First-principles data

- KBa2O6I (space group R-3): rSCAN (remark: doubtful: it includes the strain energy of another functional's geometry) formation energy from the elements -1.8 eV per atom
- LuCoF5 (space group C2/c): HSE06 largest local spin magnetic moment μ_spin 2.792 μ_B
- Mn2Pt10AsP (space group I4/mmm), FM ordering: r²SCAN total magnetic moment per atom 0.7 μB per atom
- La4CuAg2In (space group R-3m): PET-MAD-S 1.6 (machine-learned potential) mean atomic volume 27 Å³/atom
- MnS6F2 (space group C2/m), under biaxial strain of -2.4% in the (010) plane: r2SCAN+rVV10 a 8.723 Å, unit cell dimension b 10.69 Å, lattice parameter c 3.460 Å, theoretical density 2.937 g/cm^3, average nearest-neighbor distance 2.080 Å, smallest first-neighbour distance of manganese 2.137 Å
- Mg2Al3GaTe8 (space group C2): TASK theoretical min. direct gap 2.718 eV
- La3Ga (space group P4/mmm): PBEsol C13 31.36 GPa, C33 35.81 GPa, C44 33.05 GPa, Hill-averaged Poisson ratio 0.292, longitudinal sound speed in the polycrystalline material 2.894 km s⁻¹, polycrystalline transverse sound velocity 1.569 km s⁻¹
- Ru2NiAl (space group Fm-3m), under biaxial strain of +1% in the (001) plane: HSE06 theoretical Eg 0.0 eV